Relaxed structures from a DFT study of SiH2Cl2 adsorbed on Si-terminated TaSi2(10-12) precovered with 7.9 CH3O per nm²

They can include metastable forms and reference structures, such as a clean host or a free molecule. Learned potentials proposed many of the starting structures, and made any amorphous part.

A slab (C12Cl2H38O12Si61Ta27), relaxed in rev-vdW-DF2 with the first 45 atoms held:
152
Lattice="14.3049 0 0 -4.6427 10.6756 0 0 0 27.5" pbc="T T F"
Si 10.787 1.638 6
Si 6.519 2.264 6.038
Si -0.298 5.197 6
Si 9.74 5.822 6.038
Si 2.923 8.755 6
Si -1.344 9.381 6.038
Si 13.721 0.529 6.488
Si 2.636 4.087 6.488
Si 5.857 7.646 6.488
Ta 8.317 0.564 6.88
Si 4.068 1.101 6.86
Ta 11.538 4.123 6.88
Si 7.289 4.66 6.86
Ta 0.454 7.681 6.88
Si 10.509 8.218 6.86
Ta 0.257 3.004 7.31
Ta 3.478 6.563 7.31
Ta 6.698 10.121 7.31
Ta 1.67 0.107 7.74
Ta 4.891 3.665 7.74
Ta 8.112 7.224 7.74
Si 9.069 3.049 7.759
Si -2.015 6.607 7.759
Si 1.205 10.166 7.759
Si 12.182 1.921 8.132
Si 1.098 5.48 8.132
Si 4.319 9.038 8.132
Si 6.761 2.045 8.581
Si 2.493 2.671 8.62
Si 9.981 5.604 8.581
Si 5.714 6.229 8.62
Si -1.103 9.162 8.581
Si 8.935 9.788 8.62
Si 9.695 0.936 9.069
Si -1.389 4.494 9.069
Si 1.831 8.053 9.069
Si 0.042 1.508 9.442
Si 3.263 5.067 9.442
Si 6.483 8.625 9.442
Ta 4.291 0.971 9.461
Ta 7.512 4.53 9.461
Ta 10.733 8.088 9.461
Ta 10.536 3.411 9.891
Ta -0.548 6.97 9.891
Ta 2.672 10.528 9.891
Ta 11.949 0.51 10.339
Ta 0.836 4.075 10.282
Si 8.257 7.002 10.327
Si -2.825 10.549 10.302
Si 5.073 3.485 10.353
Ta 4.095 7.67 10.37
Si 8.166 2.3 10.724
Si 0.261 9.438 10.671
Si 11.407 5.882 10.785
Si 2.7 2.481 11.205
Si 12.755 3.1 11.203
Si 5.987 6.02 11.169
Si 1.724 6.634 11.178
Si 9.159 9.558 11.202
Si 4.928 10.224 11.182
Si 5.652 1.396 11.749
Si 8.976 4.898 11.659
Si -2.193 8.506 11.655
Ta 0.307 1.413 11.955
Ta 3.486 4.95 12.044
Ta 6.734 8.48 12.006
Si 2.36 8.971 12.016
Si 10.307 1.963 12.124
Si -0.723 5.454 12.126
Ta 3.277 0.283 12.384
Ta 9.818 7.375 12.417
Ta 6.627 3.846 12.516
Ta 0.007 7.926 12.8
Si 12.311 0.721 12.908
Ta 7.878 0.761 12.914
Si 1.074 3.841 12.851
Ta 11.207 4.469 13.012
Si 4.412 8.919 13.159
Si -3.715 9.84 13.186
Si 4.166 2.836 13.32
Si 7.507 6.263 13.268
Si 0.867 10.199 13.433
Si 5.023 6.402 13.65
Si 8.789 3.212 13.694
O 7.238 9.898 13.688
Si -1.079 2.824 13.85
Si 1.734 6.148 13.766
O 3.37 1.588 14.242
O 5.567 3.061 14.347
Si -2.964 7.265 14.505
O 6.481 0.312 14.625
O -1.316 7.918 14.626
O 8.661 1.765 14.743
O 9.838 4.042 14.767
O -2.449 5.649 14.799
H 10.692 1.429 15.09
H 8.091 8.659 15.096
C 7.451 9.552 15.06
H 1.67 1.134 15.332
O 4.84 6.379 15.332
C 2.583 1.735 15.435
O -0.408 2.475 15.389
O 1.913 5.602 15.378
H -0.526 5.239 15.513
H 6.476 9.335 15.52
C 9.718 1.288 15.584
H 2.297 2.79 15.565
H 7.941 10.385 15.581
C 5.569 3.337 15.746
H -1.11 9.688 15.705
H 9.559 0.215 15.769
H 9.041 5.681 15.787
C -0.876 8.613 15.801
C -1.563 5.305 15.875
H 0.209 8.481 15.875
H -4.066 9.577 15.915
H 6.556 3.74 16.017
H 4.795 4.08 15.992
C 9.437 4.675 15.992
H 6.795 6.74 15.982
H 2.68 9.684 16.022
C 2.085 10.612 15.984
O 10.792 7.563 16.078
H 2.216 7.52 16.166
H 3.176 1.388 16.298
H 5.387 2.404 16.303
H -1.876 4.336 16.276
C 5.748 6.756 16.343
H 7.276 0.753 16.469
H 9.705 1.843 16.538
H 12.168 2.031 16.502
H 8.662 4.057 16.473
C 2.015 6.481 16.484
H 1.125 10.464 16.5
C 13.269 2.074 16.583
H 10.306 4.757 16.656
H -1.651 6.062 16.667
H 5.517 7.77 16.715
H -1.361 8.205 16.698
C 10.341 8.767 16.662
H 13.636 1.078 16.891
H 2.853 6.159 17.123
H 1.08 6.47 17.077
H 9.36 8.601 17.14
H 5.658 6.051 17.188
H -0.788 2.78 17.398
H -3.256 9.106 17.44
H 1.532 3.75 17.465
Si 1.983 3.388 18.826
Cl 3.97 3.896 19.034
Cl 1.782 1.351 19.082
H 1.223 4.06 19.908

A slab (C12Cl2H38O12Si61Ta27), relaxed in rev-vdW-DF2 with the first 45 atoms held:
152
Lattice="14.3049 0 0 -4.6427 10.6756 0 0 0 27.5" pbc="T T F"
Si 10.787 1.638 6
Si 6.519 2.264 6.038
Si -0.298 5.197 6
Si 9.74 5.822 6.038
Si 2.923 8.755 6
Si -1.344 9.381 6.038
Si 13.721 0.529 6.488
Si 2.636 4.087 6.488
Si 5.857 7.646 6.488
Ta 8.317 0.564 6.88
Si 4.068 1.101 6.86
Ta 11.538 4.123 6.88
Si 7.289 4.66 6.86
Ta 0.454 7.681 6.88
Si 10.509 8.218 6.86
Ta 0.257 3.004 7.31
Ta 3.478 6.563 7.31
Ta 6.698 10.121 7.31
Ta 1.67 0.107 7.74
Ta 4.891 3.665 7.74
Ta 8.112 7.224 7.74
Si 9.069 3.049 7.759
Si -2.015 6.607 7.759
Si 1.205 10.166 7.759
Si 12.182 1.921 8.132
Si 1.098 5.48 8.132
Si 4.319 9.038 8.132
Si 6.761 2.045 8.581
Si 2.493 2.671 8.62
Si 9.981 5.604 8.581
Si 5.714 6.229 8.62
Si -1.103 9.162 8.581
Si 8.935 9.788 8.62
Si 9.695 0.936 9.069
Si -1.389 4.494 9.069
Si 1.831 8.053 9.069
Si 0.042 1.508 9.442
Si 3.263 5.067 9.442
Si 6.483 8.625 9.442
Ta 4.291 0.971 9.461
Ta 7.512 4.53 9.461
Ta 10.733 8.088 9.461
Ta 10.536 3.411 9.891
Ta -0.548 6.97 9.891
Ta 2.672 10.528 9.891
Si 5.024 3.455 10.325
Ta 0.843 4.054 10.29
Ta 4.08 7.623 10.265
Ta 11.956 0.564 10.362
Si 8.262 7.004 10.352
Si -2.81 10.53 10.361
Si 8.123 2.326 10.649
Si 0.318 9.396 10.71
Si 11.385 5.881 10.753
Si 9.117 9.537 11.149
Si 4.963 10.182 11.145
Si 2.692 2.462 11.194
Si 12.787 3.122 11.17
Si 1.697 6.644 11.211
Si 5.962 6.065 11.283
Si 5.658 1.34 11.669
Si 8.912 4.9 11.667
Si -2.128 8.366 11.746
Ta 0.279 1.375 12.002
Si 10.213 1.861 11.98
Ta 3.505 5.01 12.053
Si -0.795 5.464 12.107
Ta 6.737 8.518 12.065
Si 2.532 8.981 12.146
Ta 6.529 3.808 12.397
Ta 9.812 7.335 12.417
Ta 3.229 0.304 12.584
Ta 7.888 0.806 12.754
Si 1.183 4.322 12.841
Si 4.423 7.446 12.826
Ta 11.104 4.354 12.875
Ta 0.162 7.941 12.869
Si 4.221 2.777 13.118
Si -3.847 9.753 13.14
Si 12.201 1.837 13.164
Si 8.76 3.062 13.429
Si 0.891 10.322 13.488
O 0.721 2.849 13.657
Si 4.935 9.725 13.712
Si 7.986 10.244 13.737
Si 7.65 6.836 13.897
H 2.54 1.22 14.056
O 6.866 5.224 14.086
Si 2.864 5.905 14.515
O 6.689 0.319 14.615
O 9.662 3.897 14.637
Si 10.82 6.756 14.626
O 1.622 7.152 14.593
O 11.86 5.378 14.686
Si -1.918 10.304 14.923
C 0.4 2.537 15.017
H -0.666 2.275 15.058
Cl -1.24 8.038 15.096
H 0.998 1.67 15.328
H 6.568 3.593 15.306
H -0.485 5.209 15.339
H 3.042 2.924 15.435
C 6.695 4.675 15.411
O 4.952 9.359 15.361
O 8.019 10.079 15.416
O 7.872 7.17 15.511
H -3.287 10.136 15.534
O 2.133 4.803 15.6
O 4.078 6.442 15.575
H 5.665 1.779 15.7
H 0.601 3.396 15.656
C -1.503 5.024 15.713
H 1.016 8.812 15.697
C 6.508 1.081 15.812
H 5.792 5.11 15.85
C 1.752 8.01 15.763
H 2.76 8.444 15.783
H 9.539 0.665 16.022
H 7.437 1.635 15.994
H 10.711 2.708 15.995
C 9.926 3.479 15.987
H -1.633 3.962 15.95
H 7.576 4.894 16.028
C 2.902 3.746 16.161
H 12.294 1.253 16.309
O 10.589 6.809 16.264
H 6.011 7.71 16.259
H 9.007 3.066 16.429
C 4.826 10.306 16.401
C 12.842 0.307 16.479
H 3.904 4.077 16.475
H 9.59 8.628 16.513
H 13.91 0.535 16.642
H 10.24 4.361 16.561
H -1.697 5.635 16.603
C 7.028 7.498 16.598
H 6.301 0.402 16.651
H 1.547 7.428 16.673
Cl 3.573 0.263 16.805
H 3.855 10.186 16.913
H 2.373 3.343 17.038
C 3.988 6.501 16.997
C 10.219 7.921 17.071
H 7.426 8.392 17.097
H 5.629 10.141 17.137
H 7.026 6.67 17.33
H 4.085 7.546 17.329
H 4.813 5.924 17.446
H 3.039 6.094 17.375
H -3.178 8.433 17.431
H 7.81 10.522 17.402
H 9.656 7.541 17.936

A slab (C12Cl2H38O12Si61Ta27), relaxed in rev-vdW-DF2 with the first 45 atoms held:
152
Lattice="14.3049 0 0 -4.6427 10.6756 0 0 0 27.5" pbc="T T F"
Si 10.787 1.638 6
Si 6.519 2.264 6.038
Si -0.298 5.197 6
Si 9.74 5.822 6.038
Si 2.923 8.755 6
Si -1.344 9.381 6.038
Si 13.721 0.529 6.488
Si 2.636 4.087 6.488
Si 5.857 7.646 6.488
Ta 8.317 0.564 6.88
Si 4.068 1.101 6.86
Ta 11.538 4.123 6.88
Si 7.289 4.66 6.86
Ta 0.454 7.681 6.88
Si 10.509 8.218 6.86
Ta 0.257 3.004 7.31
Ta 3.478 6.563 7.31
Ta 6.698 10.121 7.31
Ta 1.67 0.107 7.74
Ta 4.891 3.665 7.74
Ta 8.112 7.224 7.74
Si 9.069 3.049 7.759
Si -2.015 6.607 7.759
Si 1.205 10.166 7.759
Si 12.182 1.921 8.132
Si 1.098 5.48 8.132
Si 4.319 9.038 8.132
Si 6.761 2.045 8.581
Si 2.493 2.671 8.62
Si 9.981 5.604 8.581
Si 5.714 6.229 8.62
Si -1.103 9.162 8.581
Si 8.935 9.788 8.62
Si 9.695 0.936 9.069
Si -1.389 4.494 9.069
Si 1.831 8.053 9.069
Si 0.042 1.508 9.442
Si 3.263 5.067 9.442
Si 6.483 8.625 9.442
Ta 4.291 0.971 9.461
Ta 7.512 4.53 9.461
Ta 10.733 8.088 9.461
Ta 10.536 3.411 9.891
Ta -0.548 6.97 9.891
Ta 2.672 10.528 9.891
Ta 11.948 0.505 10.301
Si 5.086 3.511 10.347
Ta 0.829 4.076 10.272
Si 8.24 7.019 10.335
Si -2.813 10.565 10.304
Ta 4.102 7.669 10.377
Si 8.186 2.301 10.687
Si 0.275 9.438 10.687
Si 11.39 5.879 10.753
Si 2.692 2.468 11.213
Si 12.761 3.09 11.155
Si 1.703 6.655 11.223
Si 9.193 9.597 11.194
Si 4.904 10.252 11.204
Si 5.834 6.084 11.564
Si -2.188 8.535 11.648
Si 5.65 1.391 11.738
Si 8.927 4.943 11.667
Ta 0.288 1.418 11.976
Ta 3.411 4.91 12.038
Ta 6.767 8.589 11.967
Si 10.325 1.985 12.107
Si -0.747 5.455 12.12
Si 2.416 8.996 12.071
Ta 3.295 0.287 12.396
Ta 9.831 7.406 12.366
Ta 6.672 3.766 12.468
Si 12.285 0.71 12.842
Si 1.047 3.822 12.823
Ta -0.035 7.929 12.831
Ta 7.933 0.894 12.891
Ta 11.174 4.481 12.928
Si 4.458 8.507 13.16
Si -3.687 9.852 13.197
Si 4.224 2.901 13.324
Si 7.56 6.407 13.346
Si 0.886 10.214 13.444
Si 8.908 3.377 13.741
O 7.187 9.95 13.688
Si -1.174 2.896 13.788
Si 1.411 6.018 13.918
Si 3.854 6.418 14.059
O 3.533 1.634 14.289
O 5.598 3.323 14.34
Si -3.084 7.158 14.528
O 6.493 0.37 14.622
O -1.388 7.695 14.618
O 8.785 1.784 14.703
O 11.403 5.486 14.919
H 1.715 2.331 15.017
O 7.042 6.317 14.957
C 7.448 9.568 15.043
H 8.303 8.877 15.054
H 10.816 1.639 15.193
C 2.653 1.895 15.387
O 13.134 2.546 15.441
O 0.974 5.263 15.401
H 6.556 9.049 15.423
C 9.828 1.344 15.581
H 7.665 10.46 15.646
H 9.776 0.25 15.677
C 5.863 3.165 15.736
O 4.159 6.038 15.668
H 2.854 9.567 15.712
H 0.091 0.926 15.799
H 8.445 5.04 15.843
H 0.232 8.038 15.841
H 2.451 0.938 15.891
H 6.951 3.144 15.886
C -0.855 8.183 15.864
H -3.834 9.673 15.856
C 2.217 10.453 15.879
H -1.071 9.262 15.958
H 5.43 2.218 16.09
H 3.128 2.605 16.085
C 7.841 5.944 16.067
O 10.696 7.61 16.072
C 11.733 4.955 16.218
C -0.405 1.761 16.321
H 5.416 4.018 16.269
H 11.276 3.962 16.302
H -1.481 4.855 16.304
H 8.542 6.746 16.348
H 5.464 7.488 16.398
H 1.306 10.16 16.419
H 7.404 0.528 16.465
H 9.68 1.814 16.57
C -3.835 8.881 16.63
C 1.356 5.652 16.706
C 4.521 6.983 16.661
H -1.287 7.635 16.713
H 0.361 2.383 16.82
H 1.672 6.711 16.759
H 3.731 7.744 16.803
H 7.174 5.719 16.915
H 11.331 5.631 16.983
H 13.235 1.346 17.101
H 2.198 5.036 17.065
H 9.489 8.892 17.139
H 0.495 5.515 17.384
H -3.056 9.123 17.375
H 4.658 6.446 17.614
Cl 4.141 0.166 18.669
H 1.761 1.805 18.651
Cl 4.061 3.506 19.08
Si 3.042 1.749 19.392
H 2.865 1.559 20.851

A slab (C12Cl2H38O12Si61Ta27), relaxed in rev-vdW-DF2 with the first 45 atoms held:
152
Lattice="14.3049 0 0 -4.6427 10.6756 0 0 0 27.5" pbc="T T F"
Si 10.787 1.638 6
Si 6.519 2.264 6.038
Si -0.298 5.197 6
Si 9.74 5.822 6.038
Si 2.923 8.755 6
Si -1.344 9.381 6.038
Si 13.721 0.529 6.488
Si 2.636 4.087 6.488
Si 5.857 7.646 6.488
Ta 8.317 0.564 6.88
Si 4.068 1.101 6.86
Ta 11.538 4.123 6.88
Si 7.289 4.66 6.86
Ta 0.454 7.681 6.88
Si 10.509 8.218 6.86
Ta 0.257 3.004 7.31
Ta 3.478 6.563 7.31
Ta 6.698 10.121 7.31
Ta 1.67 0.107 7.74
Ta 4.891 3.665 7.74
Ta 8.112 7.224 7.74
Si 9.069 3.049 7.759
Si -2.015 6.607 7.759
Si 1.205 10.166 7.759
Si 12.182 1.921 8.132
Si 1.098 5.48 8.132
Si 4.319 9.038 8.132
Si 6.761 2.045 8.581
Si 2.493 2.671 8.62
Si 9.981 5.604 8.581
Si 5.714 6.229 8.62
Si -1.103 9.162 8.581
Si 8.935 9.788 8.62
Si 9.695 0.936 9.069
Si -1.389 4.494 9.069
Si 1.831 8.053 9.069
Si 0.042 1.508 9.442
Si 3.263 5.067 9.442
Si 6.483 8.625 9.442
Ta 4.291 0.971 9.461
Ta 7.512 4.53 9.461
Ta 10.733 8.088 9.461
Ta 10.536 3.411 9.891
Ta -0.548 6.97 9.891
Ta 2.672 10.528 9.891
Si 5.037 3.448 10.319
Ta 0.842 4.049 10.291
Si 8.26 7.012 10.344
Ta 4.088 7.62 10.282
Si -2.834 10.539 10.337
Ta 11.962 0.549 10.357
Si 8.136 2.327 10.653
Si 11.357 5.868 10.745
Si 0.31 9.407 10.695
Si 4.966 10.198 11.142
Si 2.729 2.482 11.181
Si 12.788 3.104 11.165
Si 1.716 6.662 11.196
Si 9.174 9.566 11.185
Si 5.976 6.061 11.284
Si 5.648 1.357 11.694
Si 8.897 4.91 11.693
Si -2.154 8.385 11.727
Si 10.267 1.875 12.011
Ta 3.524 4.978 12.007
Ta 6.748 8.535 12.046
Ta 0.316 1.39 12.057
Si -0.846 5.474 12.074
Si 2.503 8.995 12.101
Ta 6.511 3.79 12.392
Ta 9.796 7.337 12.408
Ta 3.216 0.265 12.498
Ta 7.903 0.798 12.756
Si 1.18 4.487 12.794
Si 4.415 7.591 12.843
Ta 0.127 7.936 12.838
Ta 11.098 4.37 12.931
Si 12.294 1.978 13.226
Si 4.175 2.767 13.252
Si -3.751 9.685 13.262
H 1.972 1.29 13.354
Si 8.746 3.067 13.407
Si 0.889 10.307 13.465
Si 8.095 10.228 13.645
O 0.723 3.101 13.705
Si 5.05 9.834 13.756
Si 7.604 6.81 13.871
O 6.817 5.21 14.111
Si 3.002 6.228 14.187
O 6.699 0.315 14.572
O 9.614 3.884 14.639
Si 10.985 6.893 14.606
O 1.575 7.135 14.586
O 11.75 5.352 14.812
Cl -1.275 7.895 14.945
Si 3.009 0.555 15.007
O 3.686 2.225 15.119
C 0.639 3.144 15.131
O 7.866 10.233 15.324
H -0.402 2.983 15.422
H 6.553 3.601 15.364
C 6.699 4.684 15.448
O 4.991 9.363 15.387
H 0.985 4.126 15.494
O 7.79 7.219 15.469
H 1.254 2.352 15.56
H 1.001 8.852 15.613
H 1.708 0.695 15.733
H -0.699 5.33 15.733
O 3.742 5.993 15.663
C 1.708 8.03 15.732
H 2.733 8.43 15.777
C 6.746 0.931 15.858
H 5.964 1.692 15.943
H 5.831 5.141 15.935
H 7.733 1.396 15.953
C 9.819 3.509 16.007
H 7.608 4.897 16.023
C -1.736 5.05 15.951
H -0.182 0.597 16.144
H 9.778 0.636 16.138
H 10.646 2.786 16.079
H 4.072 3.993 16.062
H 12.543 1.452 16.174
H 12.491 3.978 16.157
O 10.551 7.056 16.204
H 9.534 8.872 16.207
C 13.035 0.463 16.267
C 3.778 2.984 16.344
H 8.903 3.05 16.405
H 5.911 7.433 16.356
C 5.066 10.263 16.477
H 6.604 0.177 16.644
H 10.048 4.417 16.582
C 6.982 7.443 16.603
H 1.442 7.492 16.65
H 2.8 2.998 16.847
H -2.101 5.626 16.812
C 10.228 8.292 16.829
Cl -0.695 10.456 16.82
H 4.511 2.521 17.02
H 7.232 8.43 17.018
H -3.162 8.878 17.022
C 3.519 6.11 17.057
H 5.956 10.039 17.083
H 4.172 10.154 17.114
H 12.845 0.07 17.28
H 2.519 5.747 17.349
H 7.197 6.679 17.374
H 3.639 7.151 17.392
H 4.272 5.496 17.578
H 9.741 8.067 17.791

A slab (C12Cl2H38O12Si61Ta27), relaxed in rev-vdW-DF2 with the first 45 atoms held:
152
Lattice="14.3049 0 0 -4.6427 10.6756 0 0 0 27.5" pbc="T T F"
Si 10.787 1.638 6
Si 6.519 2.264 6.038
Si -0.298 5.197 6
Si 9.74 5.822 6.038
Si 2.923 8.755 6
Si -1.344 9.381 6.038
Si 13.721 0.529 6.488
Si 2.636 4.087 6.488
Si 5.857 7.646 6.488
Ta 8.317 0.564 6.88
Si 4.068 1.101 6.86
Ta 11.538 4.123 6.88
Si 7.289 4.66 6.86
Ta 0.454 7.681 6.88
Si 10.509 8.218 6.86
Ta 0.257 3.004 7.31
Ta 3.478 6.563 7.31
Ta 6.698 10.121 7.31
Ta 1.67 0.107 7.74
Ta 4.891 3.665 7.74
Ta 8.112 7.224 7.74
Si 9.069 3.049 7.759
Si -2.015 6.607 7.759
Si 1.205 10.166 7.759
Si 12.182 1.921 8.132
Si 1.098 5.48 8.132
Si 4.319 9.038 8.132
Si 6.761 2.045 8.581
Si 2.493 2.671 8.62
Si 9.981 5.604 8.581
Si 5.714 6.229 8.62
Si -1.103 9.162 8.581
Si 8.935 9.788 8.62
Si 9.695 0.936 9.069
Si -1.389 4.494 9.069
Si 1.831 8.053 9.069
Si 0.042 1.508 9.442
Si 3.263 5.067 9.442
Si 6.483 8.625 9.442
Ta 4.291 0.971 9.461
Ta 7.512 4.53 9.461
Ta 10.733 8.088 9.461
Ta 10.536 3.411 9.891
Ta -0.548 6.97 9.891
Ta 2.672 10.528 9.891
Ta 11.946 0.505 10.328
Ta 0.835 4.075 10.28
Si 8.258 6.998 10.321
Si -2.823 10.558 10.305
Si 5.081 3.483 10.352
Ta 4.085 7.673 10.374
Si 8.168 2.305 10.712
Si 0.263 9.441 10.683
Si 11.404 5.87 10.768
Si 2.702 2.482 11.21
Si 12.758 3.09 11.184
Si 5.949 6.01 11.164
Si 1.72 6.641 11.187
Si 9.155 9.571 11.205
Si 4.932 10.227 11.189
Si -2.176 8.526 11.639
Si 8.939 4.938 11.658
Si 5.66 1.397 11.754
Ta 0.302 1.415 11.96
Ta 3.479 4.955 12.032
Ta 6.754 8.451 12.041
Si 2.364 8.983 12.026
Si 10.306 1.953 12.103
Si -0.72 5.447 12.148
Ta 3.291 0.287 12.395
Ta 9.848 7.389 12.368
Ta 6.652 3.828 12.506
Si 1.071 3.83 12.845
Ta -0.003 7.912 12.824
Si 12.29 0.74 12.897
Ta 7.922 0.861 12.936
Ta 11.173 4.445 12.946
Si 4.407 8.998 13.2
Si -3.683 9.83 13.177
Si 4.182 2.867 13.326
Si 7.512 6.244 13.441
Si 0.873 10.204 13.455
Si 4.929 6.521 13.603
Si 8.897 3.369 13.731
O 7.245 9.928 13.709
Si -1.112 2.869 13.848
Si 1.705 6.102 13.771
O 3.404 1.61 14.243
O 5.57 3.137 14.347
Si -3.036 7.165 14.536
O 6.48 0.355 14.631
O -1.339 7.684 14.631
O 8.708 1.85 14.756
O 11.465 5.488 14.902
H 10.727 1.517 15.14
O 8.003 6.534 15.053
H 8.056 8.675 15.142
C 7.652 9.691 15.07
H 1.571 1.39 15.193
O 4.856 6.419 15.298
H 8.423 10.423 15.344
C 2.585 1.749 15.416
O -0.43 2.608 15.394
O 1.857 5.51 15.363
C 9.745 1.393 15.626
H 2.526 2.811 15.7
H 6.779 9.801 15.731
H 9.581 0.327 15.847
C 5.687 3.209 15.766
H 0.247 8.193 15.832
H 8.667 4.741 15.893
C -0.846 8.254 15.86
H -1.148 9.315 15.923
H -3.812 9.656 15.914
H 6.752 3.132 16.026
H 4.668 8.361 16.035
H 2.658 9.649 15.968
C 2.079 10.588 15.973
H 5.275 4.167 16.121
H -1.233 4.896 16.093
C 11.974 4.971 16.141
O 10.75 7.586 16.08
H 3.032 1.153 16.23
H 5.14 2.37 16.222
C 8.162 5.687 16.174
H 11.543 3.972 16.284
H 2.189 7.367 16.282
C 5.19 7.408 16.253
H 6.272 7.601 16.266
H 7.282 0.696 16.496
H 12.315 1.712 16.484
C 1.986 6.308 16.523
H 1.115 10.428 16.48
H 9.72 1.984 16.559
C 13.351 2.075 16.587
H 7.186 5.444 16.627
H -1.234 7.702 16.727
C -3.844 8.837 16.659
H -0.326 1.23 16.926
H 8.796 6.208 16.907
H 11.658 5.633 16.959
H 2.83 5.932 17.123
H 1.062 6.259 17.13
H 9.455 8.812 17.111
H 4.874 7.052 17.248
H -0.943 2.842 17.385
H -3.113 9.067 17.455
H 1.494 3.587 17.59
Si 2.032 3.228 18.92
Cl 3.995 3.839 19.039
Cl 1.944 1.179 19.14
H 1.289 3.839 20.048

A slab (C12Cl2H38O12Si61Ta27), relaxed in rev-vdW-DF2 with the first 45 atoms held:
152
Lattice="14.3049 0 0 -4.6427 10.6756 0 0 0 27.5" pbc="T T F"
Si 10.787 1.638 6
Si 6.519 2.264 6.038
Si -0.298 5.197 6
Si 9.74 5.822 6.038
Si 2.923 8.755 6
Si -1.344 9.381 6.038
Si 13.721 0.529 6.488
Si 2.636 4.087 6.488
Si 5.857 7.646 6.488
Ta 8.317 0.564 6.88
Si 4.068 1.101 6.86
Ta 11.538 4.123 6.88
Si 7.289 4.66 6.86
Ta 0.454 7.681 6.88
Si 10.509 8.218 6.86
Ta 0.257 3.004 7.31
Ta 3.478 6.563 7.31
Ta 6.698 10.121 7.31
Ta 1.67 0.107 7.74
Ta 4.891 3.665 7.74
Ta 8.112 7.224 7.74
Si 9.069 3.049 7.759
Si -2.015 6.607 7.759
Si 1.205 10.166 7.759
Si 12.182 1.921 8.132
Si 1.098 5.48 8.132
Si 4.319 9.038 8.132
Si 6.761 2.045 8.581
Si 2.493 2.671 8.62
Si 9.982 5.604 8.581
Si 5.714 6.229 8.62
Si -1.103 9.162 8.581
Si 8.935 9.788 8.62
Si 9.695 0.936 9.069
Si -1.389 4.494 9.069
Si 1.831 8.053 9.069
Si 0.042 1.508 9.442
Si 3.263 5.067 9.442
Si 6.483 8.625 9.442
Ta 4.291 0.971 9.461
Ta 7.512 4.53 9.461
Ta 10.733 8.088 9.461
Ta 10.536 3.411 9.891
Ta -0.548 6.97 9.891
Ta 2.672 10.528 9.891
Si 5.036 3.441 10.315
Ta 0.854 4.051 10.296
Si 8.297 7.047 10.346
Ta 4.061 7.63 10.321
Si -2.83 10.556 10.341
Ta 11.945 0.555 10.358
Si 8.12 2.329 10.671
Si 11.381 5.872 10.737
Si 0.329 9.43 10.776
Si 9.182 9.573 11.119
Si 4.898 10.091 11.094
Si 2.703 2.447 11.203
Si 12.778 3.083 11.207
Si 5.931 6.045 11.202
Si 1.688 6.673 11.167
Si 5.688 1.41 11.651
Si -2.166 8.489 11.653
Si 8.879 4.976 11.77
Si 10.204 2.014 12.002
Ta 3.498 5.008 11.995
Ta 6.756 8.513 12
Ta 0.26 1.297 12.056
Si -0.763 5.514 12.113
Si 2.508 9.01 12.148
Ta 3.406 0.271 12.368
Ta 6.505 3.852 12.4
Ta 9.83 7.414 12.53
Ta 7.882 0.832 12.82
Si 1.174 4.178 12.807
Ta 11.155 4.394 12.937
Ta 0.065 7.998 12.936
Si 4.434 7.545 13.104
Si 4.151 2.719 13.181
Si 12.205 1.806 13.287
Si 5.71 10.57 13.311
Si 7.349 6.429 13.352
Si 8.705 3.143 13.503
Si -3.377 9.803 13.584
Si 8.439 9.88 13.551
O 0.744 2.762 13.689
Si -2.22 6.952 13.732
Si 1.97 6.317 13.777
O 6.413 5.216 14.219
O 8.751 6.581 14.381
Si 0.215 10.674 14.511
O 6.593 0.494 14.594
O 9.708 3.908 14.694
O 11.945 5.42 14.733
O 4.238 7.681 14.796
O 0.403 9 14.896
C 0.882 2.547 15.106
O 8.136 9.758 15.222
O -3.123 10.102 15.247
H 1.561 1.702 15.267
H 3.85 4.852 15.298
H -0.347 5.251 15.292
O 2.015 5.823 15.412
H 6.121 8.402 15.371
H -0.11 2.3 15.507
H 1.257 3.465 15.575
C 6.453 4.789 15.581
H 5.7 3.998 15.702
C -1.356 5.038 15.678
C 5.073 8.356 15.718
H 8.247 0.637 15.824
H 3.748 2.404 15.779
H 10.67 2.425 15.817
H 7.442 4.375 15.829
C 9.012 6.806 15.772
C 7.169 0.845 15.871
H -1.455 3.965 15.888
H 10.101 6.802 15.9
H 4.726 9.393 15.88
H 12.373 0.955 16.035
C 10.046 3.323 15.96
C 3.141 5.245 16.044
H -2.316 8.322 15.984
O 4.397 0.444 16.065
H 7.014 1.92 16.06
H 8.601 7.779 16.077
H 1.964 8.346 16.114
C 0.87 8.462 16.148
H 6.218 5.635 16.245
C 12.898 0.012 16.279
H 0.417 7.473 16.281
C -2.83 9.243 16.327
H 8.581 5.997 16.375
H 13.953 0.242 16.495
H 9.125 3.046 16.497
H 10.595 4.073 16.545
C 3.98 1.682 16.584
H -1.511 5.617 16.608
H 6.707 0.26 16.677
H 2.816 4.414 16.693
H 3.655 5.994 16.67
H 5.029 7.821 16.684
H -3.751 8.953 16.862
H 0.564 9.139 16.957
H -2.155 9.771 17.02
H 3.074 1.538 17.199
H 4.769 2.118 17.227
H 7.786 10.25 17.177
H 0.821 5.301 17.847
Cl -0.22 2.697 18.574
Si 0.708 4.47 19.067
Cl 2.598 4.069 19.775
H -0.07 5.112 20.152
